formula & symmetry & system & method & remark & result \\
\hline
Mg$_6$S$_5$Se & C222, no. 21 & - & GGA-PBEsol & doubtful & hole mass (harmonic mean over directions) 0.652 m_e \\
monoclinic benzene (C$_6$H$_6$) & P2$_1$/c, no. 14 & - & r2SCAN+D3(BJ)-ATM & doubtful & hole mass (harmonic mean over directions) 2.558 m_e \\
Cd$_2$Pb$_8$Se$_3$STe$_6$ & Pm, no. 6 & - & r²SCAN & doubtful: the cells may differ in a second way, such as a distortion that only some of them made, so their differences needn't come from the stated change & hole mass (harmonic mean over directions) 0.372 m_e \\
Y$_3$Sc$_3$Ta$_2$O$_{14}$ & C2, no. 5 & - & r²SCAN & - & hole mass (harmonic mean over directions) 1.779 m_e \\
BrI & Cmcm, no. 63 & -3% (001) biaxial strain & r2SCAN+D3(BJ) & doubtful & hole mass (harmonic mean over directions) 2.438 m_e \\
scandium(III) sulfide (Sc$_2$S$_3$) & Fddd, no. 70 & pressure: 1 GPa & GGA-PBEsol & - & hole mass (harmonic mean over directions) 0.414 m_e \\
γ-tellurium dioxide & - & shear strain of +6.75% between the [010] and [100] directions & r²SCAN & doubtful: two programs disagree under PBEsol & hole mass (harmonic mean over directions) 3.415 m_e \\
C$_4$H$_{12}$Pb & Pnma, no. 62 & - & r2SCAN+rVV10 & doubtful & hole mass (harmonic mean over directions) 4.215 m_e \\
ZrMnO$_4$ & P2$_1$/c, no. 14 & - & r²SCAN & - & hole mass (harmonic mean over directions) 2.541 m_e; largest spin moment on one atom 2.796 μB \\
BNH$_2$ & P4$_3$2$_1$2, no. 96 & pressure: 0.5 GPa & LDA & - & hole mass (harmonic mean over directions) 7.208 m_e \\
CuAl$_3$As$_2$S$_2$ & P$\bar{4}$m2, no. 115 & - & SCAN+rVV10 & - & hole mass (harmonic mean over directions) 0.555 m_e \\
Ga4Al2P3As3 & Pm & +1.2% uniaxial strain along [100] & GGA-PBEsol & - & hole mass (harmonic mean over directions) 0.175 m_e; energy relative to the unstrained cell 1.128 meV/atom; uniaxial stress, positive in tension 1.461 GPa \\